Computed values

Crystal & Theory & Remark & Result \\
\hline
Ag adatom defect in free-standing monolayer MoSe$_2$ (2H phase) & dielectric-dependent range-separated hybrid r²SCAN & such values missed their lab check & donor level (+/0) above E$_v$ 1.15 eV; donor level (+/0) below E$_c$ 1.28 eV; ε(+1/0) − E$_{vac}$ -4.83 eV; acceptor level (0/-) above E$_v$ 2.30 eV; acceptor level (0/-) below E$_c$ 0.13 eV; ε(0/-1) − E$_{vac}$ -3.68 eV \\
P on Se's site in free-standing monolayer 1T-ZrSe2 & r²SCAN+rVV10+SOC & such values missed their lab check & transition level (+/-) above E$_v$ -0.15 eV; transition level (+/-) below E$_c$ 0.84 eV; ε(+1/-1) − E$_{vac}$ -5.98 eV \\